Calculated properties

Mn4Ge (I4/m) by r2SCAN meta-GGA -> energy gain of noncollinear order at fixed geometry 0.0 meV per magnetic atom, energy gain of noncoplanar order over the lowest coplanar or collinear state 0.0 meV per magnetic atom, angle between the closest noncollinear magnetic moments 95 °, net magnetic moment per magnetic atom with unconstrained spin directions 0.00 Bohr magnetons, magnetization allowing for noncollinear spins 0.00 T, ΔE = E(FM) − E(lowest order, noncollinear included) 198 meV per magnetic atom